[DFT (r2SCAN)] Ho3Ag4Sn4 in Immm: D_calc = 9.24 g/cm³, energy above the convex hull of competing phases = 17 meV atom⁻¹, DOS at EF = 0.21 per eV per atom
[Boltzmann equation in r²SCAN+rVV10] ZnMnTe2 in P-4m2: off-diagonal fraction κOD/κL at room temperature (BTE, r2SCAN) = 0.00 %, mean relative phonon linewidth at room temperature (BTE, r2SCAN) = 1.10 %